Simulation summary

* Co2 In3 in No. 164: AM05 mean density of states in a window of roughly ±0.2 eV centred on EF 0.932 states/eV per atom, spin polarization around the Fermi energy -24.03 %, largest single-site spin moment (m_max) 0.355 μ_B
* Nb1 Pd1 Pt1 Rh1 in No. 119, constrained to the NbRhPtCu lattice: r2SCAN mean density of states in a window of roughly ±0.2 eV centred on EF 0.599 states/eV per atom, mean magnitude of the group velocity on the Fermi surface 3.995 10⁵ m/s, orientationally averaged unscreened plasma frequency 4.716 eV, free-carrier plasma energy in the ab plane 4.482 eV, ħω_p,c 5.152 eV, orientationally averaged ρλ figure of merit 11.26 10⁻¹⁶ Ω m²
* Hf1 Sn2 in No. 139, constrained to the NbSn2 lattice: PBEsol mean density of states in a window of roughly ±0.2 eV centred on EF 0.802 states/eV per atom, mean magnitude of the group velocity on the Fermi surface 5.235 10⁵ m/s, orientationally averaged unscreened plasma frequency 6.059 eV, free-carrier plasma energy in the ab plane 6.111 eV, ħω_p,c 5.953 eV, orientationally averaged ρλ figure of merit 8.982 10⁻¹⁶ Ω m²
* Al1 Pd2 Y1 in No. 194, under 3 GPa: HSE12 mean density of states in a window of roughly ±0.2 eV centred on EF 0.426 states/eV per atom